First-principles data

clean ZrN(100) surface, etch step *Zr + *NH2 + HCl(g) → *Zr-Cl + NH3(g) (HCl turning NH2 into NH3; once the site has reacted with 2 HCl), 1.36 nm² surface cell / rev-vdW-DF2//r2SCAN+rVV10 (remark: not checked against measurements; other bonds change too) / reaction energy (from the separated reactants to the separated products, at the best site found) -1.05 eV
reactant complex of the gas-phase protolysis MoH2(EtCp)2 + HCOOH → MoH2(EtCp)(HCOO) + EtCpH, singlet; EtCpH: 1-ethylcyclopentadiene / ωB97M-V//ωB97X-D3(BJ) (remark: not checked against measurements) / enthalpy at 298 K relative to the separated reactants -41.3 kJ/mol
amorphous ternary oxide containing indium and zinc in a mole ratio of 1 to 5, In atom (bonded to 6 O; 3.47 Å from the defect) at an O vacancy (charge +2; the missing O was bonded to 4 Zn; nearest metals Zn at 2.0 Å, Zn at 2.1 Å, Zn at 2.3 Å, Zn at 2.5 Å and Zn at 3.3 Å) / HSE06 on r2SCAN geometries (remark: such values missed their lab check, which had only other elements; a learned potential made the glass; includes a lasting rearrangement of the glass; the sign means little, as η is near 1) / quadrupole coupling C_Q of ¹¹⁵In 224 MHz
the fourth transition state in the aqueous cleavage of the Si-N bond of Si(NH2)2(OH)-NH2 (a cluster model of silicon nitride) by HF with HCl, 3 further explicit waters, etchant at 1 mol/L, its parts already together, associative path; at this point: Si-F forms / ωB97M-V/SMD//B3LYP-D4 / Si-N Wiberg bond order (bond to the leaving group) 0.52 / intrinsic atomic orbital charge on the central Si 1.82 e / intrinsic atomic orbital charge on the leaving N -0.78 e / Si-F Wiberg bond order (forming bond) 0.10
α-PbO2-type TiO2 with 2 La for Ti and 1 W for Ti in 16 formula units, lowest arrangement found, stress-free / r2SCAN+rVV10 (remark: this method missed its lab check; the rutile cell is partly reconstructed; the rutile cell can't hold a distortion that may lower it; the α-PbO2-type cell is partly reconstructed; these methods wrongly put other TiO2 phases below rutile; the α-PbO2-type cell's phonons weren't tested) / energy relative to the rutile phase -117.1 meV per formula unit
interstitial O near the interface of Al2O3 on GaN(0001), 3.8 Å into the amorphous Al2O3 from interface 1, the Ga face, (0001), of GaN against Al2O3, bonded to 2 Al + 1 Ga at charge 0, bonded to 2 Al + 1 Ga at charge -2 / HSE06 hybrid DFT (remark: one site in one model; a metastable level; the defect moves or rebonds away from this site; this method missed its lab check; includes rebonding) / mass-weighted displacement ΔQ between the charge states (0/-1) 6.4 amu^½ Å
amine-functionalized monoclinic HfO2(001) (3.8 bridging NH2 per nm², 3.8 bridging OH per nm²), band of the twist of NH2 bonded to two Hf (mixed with the wag of NH2 bonded to two Hf; 3 modes per cell) at the reacting site before the step N-H* + HfCl4 → N-HfCl3* + HCl, cell area 1.1 nm² / rev-vdW-DF2 (remark: not checked against measurements) / infrared intensity (per cell, field normal to the surface) 4.2 km/mol
reaction Ir(MeCp)(cod)* → Ir(cyclo[CCH2CH2CHCHCH2CH2CH])(MeCp)* + H* on Ir(111) precovered with 5.0 O per nm², 1.61 nm² cell, cod: 1,5-cyclooctadiene / optB88-vdW//rev-vdW-DF2 (remark: the same calculation in rev-vdW-DF2 missed its lab check on clean surfaces' barriers; any barrier to entering the layer is left out) / energy of the transition state relative to the gas-phase reactant -0.66 eV
2H-molybdenum disulfide, nitrogen–rhenium defect pair (N_S–Re_Mo), 2H polytype, at the measured lattice, charge 0, atom: Mo with 1 N at 2.03 Å and 5 S at 2.41 to 2.42 Å, 2.0 Å from the defect / r2SCAN meta-GGA / Bader charge of Mo (ground state) 1.41 e / change in the Bader charge of Mo (from the perfect crystal) 0.15 e
zirconium carbide in Fm-3m, No. 225, zinc diffusing by the vacancy mechanism, on the C sublattice, in a pair with one C vacancy / PBEsol on r2SCAN geometries (remark: not checked against measurements; activation energies built on it missed their lab check) / migration barrier (in all three dimensions) 3.19 eV / top of the highest hop in which the guest moves (above the lowest guest-vacancy pair) 1.81 eV
initially bare CoSi2(111), ending in a Si-Co-Si trilayer, after adsorbing 12.8 N per nm², reaction NH3(g) → N(surface) + 3/2 H2(g), 1.10 nm² cell / rev-vdW-DF2//r2SCAN+rVV10 (remark: not checked against measurements; a rebuilt layer, which a real surface needn't reach) / mean reaction energy (from zero up to this coverage) -0.42 eV
amorphous ternary oxide containing indium and zinc in a mole ratio of 2 to 1, O atom (neighbours In at 2.14 Å (which has 5 O), In at 2.23 Å (6 O), In at 2.30 Å (6 O), In at 2.33 Å (4 O); 2.84 Å from the defect) at an O vacancy with one H 3.3 Å away (charge 0; as H on metal; the missing O was bonded to 1 In and 2 Zn; the metals nearest to the vacant site are In at 2.0 Å, In at 2.0 Å, In at 2.6 Å, In at 2.7 Å and In at 3.8 Å) / r2SCAN meta-GGA (remark: not checked against measurements; a learned potential made the glass; it may ionize in a larger cell; this form is never the stable one in HSE06) / isotropic ¹⁷O hyperfine coupling -51.7 MHz / principal ¹⁷O hyperfine value (smallest in size) -42.6 MHz / principal ¹⁷O hyperfine value (middle in size) -42.9 MHz / principal ¹⁷O hyperfine value (largest in size) -69.6 MHz
α-Al2O3 in R-3c, Mg on Al's site next to N on O's site, charge +1, C1 symmetry, atom: the defect's Mg, with 5 O and 1 N as neighbours / r2SCAN meta-GGA / on-site force constant (stiffest axis, with all other atoms held) 29.1 eV/Å² / on-site force constant (middle axis, with all other atoms held) 14.7 eV/Å² / on-site force constant (softest axis, with all other atoms held) 12.0 eV/Å²
reaction Hf(CH3O)(MeCp)2(CH3)(NH)* → Hf(CH3O)(MeCp)2(NH)* + CH3* on Hf/N-terminated HfN(100) / optB88-vdW//rev-vdW-DF2 (remark: the same calculation in rev-vdW-DF2 missed its lab check) / activation barrier from the adsorbed reactant 0.40 eV
Nb4N3 in I4/mmm, No. 139, hydrogen in an interstitial position (H_i), lowest-energy site, H coordinated by 6 Nb, relative to gas-phase H2 / RPBE on rescaled r2SCAN geometries (remark: not checked against measurements) / solution energy (without zero-point energy) -0.41 eV / solution energy (with zero-point energy from r2SCAN) -0.39 eV
copper in Fm-3m, No. 225, Mn-Si complex formed by replacing two Cu atoms with one Mn and one Si, 108 atoms in the defect-free supercell / r2SCAN meta-GGA (remark: this method missed its lab check on indium's pairs in Cu and Ag) / binding energy (of the most stable configuration found, positive if they attract) 0.000 eV
one Zn atom adsorbed on θ-TaN(0001) with NH occupying every site of the next N layer / RPBE (remark: the same calculation in r2SCAN+rVV10 missed its lab check on metal adatoms; the program warned about an electronic state; an idealized termination) / adsorption energy from the free atom (negative if bound) -0.018 eV
combined attack of HF and H3O⁺ on a SiH(GeH3)(OH)-GeH3 cluster representing SiGe with Si–Ge bond rupture in aqueous medium, 3 additional explicit water molecules, 1 M preassociated etchant, associative pathway / ωB97M-V/C-PCM//B3LYP-D4 (remark: this method missed its lab check; the change with temperature is unreliable; ωB97M-V's barriers for Ge and SiGe are far above those from measured etch rates) / log10 of the Eyring rate per bond in s⁻¹ (80 °C, 1 mol/L of preassociated etchant) -6.0
the aqueous cleavage of the Si-N bond of Si(NHSiH3)F2-NHSiH3 (a cluster model of silicon nitride) by OH⁻ with N(CH3)4⁺, 3 further explicit waters, etchant at 1 mol/L, its parts already together, associative path / r2SCAN-D4/SMD//B3LYP-D4 (remark: this method missed its lab check; the change with temperature is unreliable; ωB97M-V's Si-N barriers are far below those from measured etch rates) / log10 of the Eyring rate per bond in s⁻¹ (80 °C, 1 mol/L of preassociated etchant) 6.8
α-cristobalite SiO2(101) surface with 4.9 single silanol groups per nm², band of the Si-O stretch of OH bonded to Si (mixed with the bend of OH bonded to Si; motion of the slab's own bonds; 5 modes per cell) at the reacting site before the step O-H* + Ru(EtCp)(dmpd) → O-Ru(EtCp)* + Hdmpd (dmpd = 2,4-dimethylpentadienyl), cell area 1.6 nm² / DFT (PBEsol) (remark: not checked against measurements; rough, from few k-points) / infrared intensity (per cell, summed over both in-plane directions) 610 km/mol
oxidation of the Si-Si bond of Si(OH)F-Si by H2O2 with F⁻ in water, on an edge of a ten-atom silicon cage capped with H as on a (100) face (cluster model), multi-step oxidation pathway, 3 extra explicit waters, 1 mol L⁻¹ pre-associated etchant / ωB97M-V/C-PCM//B3LYP-D4 (remark: this method missed its lab check) / Gibbs energy of the reactant complex relative to the separated reactants (25 °C) 10.4 kJ/mol / Gibbs energy of the first transition state relative to the separated reactants (Si-O forms and 2 H transfers, 25 °C) 33.8 kJ/mol / Gibbs energy of the intermediate relative to the separated reactants (adduct, 25 °C) 10.5 kJ/mol / Gibbs energy of the second transition state relative to the separated reactants (Si-O forms, Si-Si breaks, O-O breaks and 3 H transfers, 25 °C) 32.3 kJ/mol / Gibbs energy of the product complex relative to the separated reactants (25 °C) -509.2 kJ/mol
amorphous ternary oxide containing indium and zinc in a mole ratio of 1 to 1, O atom (bonded to 3 In and 1 Zn; 2.14 Å from the defect) at an O vacancy with one H 3.4 Å away (charge -1; as H on metal; the missing O was bonded to 3 In and 1 Zn; the metals nearest to the vacant site are Zn at 1.6 Å, In at 1.9 Å, In at 1.9 Å, In at 2.8 Å and In at 3.4 Å) / r2SCAN meta-GGA (remark: not checked against measurements; a learned potential made the glass; it may ionize in a larger cell; metals trap two of the electrons, and in HSE06 such forms are almost never as stable as charge +1; without the cell's charged background, about 0.2 eV higher per unit of positive charge; with the core hole its sign may differ) / initial-state O 1s binding-energy shift (relative to its element's mean in the defect-free film) -0.09 eV / initial-state O 1s binding-energy shift (relative to the same atom without the defect) -0.25 eV
Si(100)-(2×1):F with F–Si–Si–F dimers, surface F atom (bonded to Si of the adsorbate; 0.1 Å below the adsorbate-free surface's top heavy atom) beside reacted trisilylamine (split into FH8NSi3 (with F from the slab, with no bond to the surface) and H (on Si)), coverage 0.85 × 10¹⁴ cm⁻² / r2SCAN on r2SCAN+rVV10 geometries (remark: other products may be lower) / Bader charge of F (ground state) -0.87 e / Bader charge of F (with the core hole, counting its charge) -0.05 e
aluminum nitride, beryllium–calcium defect pair (Be_Al–Ca_Al), charge -1, spin 1/2, about C1 symmetry, nucleus: Al with 4 N at 1.88 to 1.90 Å, 4.35 Å from the atom with the most spin / DD-PBE0 on HSE06 geometries / quadrupole coupling eQVzz/h of ²⁷Al 1.93 MHz / net spin on the atom (in its Voronoi cell) 0.010 electrons